Calculated properties

Compound & Case & Theory & Remark & r(O-Hf) [Å] & Surface–adsorbate O–C bond length [Å] \\
\hline
hydroxylated m-HfO$_{2}$(001) at a bridging OH coverage of 7.6 nm⁻² & surface O atom (bonded to Hf, and to C of the adsorbate; 0.9 Å above the adsorbate-free surface's top heavy atom) beside intact adsorbed CO2, adsorbate coverage of 0.95 per nm² & r²SCAN+rVV10 & a bond of the surface opens & 2.14 & 1.28 \\